Computed values

| Crystal | Space group | System | Theory | Result |
|---|---|---|---|---|
| Ag1 Pd4 Sb1 | C2/m, no. 12 | 121Sb Mössbauer spectrum | r2SCAN | isomer shift (IS) at the Sb site relative to InSb 1.01 mm/s; Mössbauer quadrupole coupling of antimony -2.61 mm/s; antimony electric field gradient (V_zz) 5.94 ×10²¹ V/m²; EFG asymmetry parameter η at the Sb site 0.27 |
| Ag1 Cu2 Mg1 | Pmmn, no. 59 | - | r2SCAN | shortest Cu–Ag bond length 2.66 Å; shortest Mg–Cu bond length 2.70 Å |
| Ag1 Si3 Y2 | Fmmm, no. 69 | - | r2SCAN | ρλ figure of merit along the worst transport axis 37.2 ×10⁻¹⁶ Ω m² |
| Sr2Cu4Zn5 | C2/m | - | r2SCAN | strontium electric field gradient (V_zz) 3.98 ×10²¹ V/m²; EFG asymmetry parameter η at the Sr site 0.22; absolute value of the nuclear quadrupole coupling constant of strontium 29.3 MHz; highest Sr NQR frequency 4.87 MHz |
| Cr4 Li3 O8 | R3̄m, no. 166 | - | r²SCAN+U | formation energy from the elements -2.31 eV/atom |
| O1 Si1 Sr3 | Imma, no. 74 | - | r²SCAN+rVV10 | ρ_calc 4.03 g/cm^3 |
| Sr2Zn4Ga3Ge | P-4m2 | - | r2SCAN | Sr 4d partial density of states at the Fermi level per eV per Sr atom 0.39; Zn 3d partial density of states at the Fermi level per eV per Zn atom 0.016; Ga 4s partial density of states at the Fermi level per eV per Ga atom 0.064; Ga 4p partial density of states at the Fermi level per eV per Ga atom 0.52; Ge 4s partial density of states at the Fermi level per eV per Ge atom 0.058; Ge 4p partial density of states at the Fermi level per eV per Ge atom 0.49 |
| Ir2 Mg2 Ru1 Sc5 | P4/mbm, no. 127 | - | r2SCAN | ε′(633 nm) -4.9; ε_2 at 633 nm 19 |
| B2 Co1 Fe1 | Amm2, no. 38 | - | r2SCAN | K_0 286 GPa |
| Ti3Nb2Ga2 | R-3m | - | r2SCAN | shortest Ti–Ga bond length 2.66 Å; shortest Nb–Ga bond length 2.74 Å; shortest Ti–Nb bond length 2.77 Å |
| Br2 Cs6 I2 Te1 | C2/m, no. 12 | - | r²SCAN+rVV10 | avg. Bader vol. (Cs) 42.3 Å^3; avg. Bader vol. (Te) 69.3 Å^3; avg. Bader vol. (I) 64.3 Å^3; avg. Bader vol. (Br) 49.0 Å^3 |
| Br1 O4 Yb3 | Cmcm, no. 63 | - | r2SCAN | V/N 16.4 Å³ per atom |